Simulation summary

Formula; Symmetry; Case; Functional; Remark; Result
β-trisilicon tetranitride; -; iron on the silicon site, net spin 4 μB at charge 0 and 5 μB at charge -1; HISS; "the spin is unsure; may be a broken-symmetry spin state; such barriers missed their lab check, and real ones can be far lower"; Marcus capture barrier (hole capture at charge -1) 0.03 eV
4H-carborundum; P6₃mc, No. 186; fluorine on the carbon site, on the quasi-cubic site of C, net spin 1 μB at charge +2 and 0 μB at charge +1; HSE06; "one charge is never the lowest (negative U); other motions may carry the capture; such barriers missed their lab check, and real ones can be far lower"; Marcus capture barrier (electron capture at charge +2) 0.43 eV
beta-Ga2O3; C2/m; vacancy of O, on the O site with 3 Ga neighbours at a mean 1.87 Å, net spin 1 μB at charge +1 and 0 μB at charge 0, in a metastable form at charge +1; r²SCAN; "one charge is never the lowest (negative U); the host also self-traps holes; such barriers missed their lab check, and real ones can be far lower"; Marcus capture barrier (hole capture at charge 0) 0.00 eV
alpha-quartz SiO2; P3221; Hf on Si's site next to a vacancy of O, net spin 0 μB at charge +2 and 1 μB at charge +1, in a metastable form at charge +2; r²SCAN; "a lower electronic state was found; one charge is never the lowest (negative U); one vibration describes it poorly; such barriers missed their lab check, and real ones can be far lower"; "Marcus capture barrier (electron capture at charge +2) 0.28 eV; classical capture barrier from the configuration-coordinate curves (hole capture at charge +1) 0.29 eV; Marcus capture barrier (hole capture at charge +1) 0.01 eV"
baddeleyite-type hafnium dioxide; -; hafnium vacancy, net spin 0 μB at charge -2 and 1 μB at charge -3, in a metastable form at charge -2; HISS; "one charge is never the lowest (negative U); a lower electronic state was found; the carrier changes its orbital on the way; one vibration describes it poorly; such barriers missed their lab check, and real ones can be far lower"; Marcus capture barrier (electron capture at charge -2) 0.01 eV
elemental silicon; -; substitutional palladium neighboring an interstitial hydrogen atom, net spin 0 μB at charge +1 and 1 μB at charge 0; DD-r2SCAN; "the carrier changes its orbital on the way; such barriers missed their lab check, and real ones can be far lower"; Marcus capture barrier (electron capture at charge +1) 0.77 eV
gallium mononitride; -; nitrogen vacancy, net spin 0 μB at charge +3 and 1 μB at charge +2; HISS; "one charge is never the lowest (negative U); such barriers missed their lab check, and real ones can be far lower"; "Marcus capture barrier (electron capture at charge +3) 1.22 eV; classical capture barrier from the configuration-coordinate curves (hole capture at charge +2) 0.00 eV; Marcus capture barrier (hole capture at charge +2) 0.00 eV"
indium gallium zinc oxide; P2/m, No. 10; cobalt on the gallium site, with its cations ordered, net spin 3 μB at charge +1 and 4 μB at charge 0; HSE06; "the spin is unsure; from an extrapolated curve; such barriers missed their lab check, and real ones can be far lower"; "Marcus capture barrier (electron capture at charge +1) 0.75 eV; classical capture barrier from the configuration-coordinate curves (hole capture at charge 0) 0.05 eV; Marcus capture barrier (hole capture at charge 0) 0.06 eV"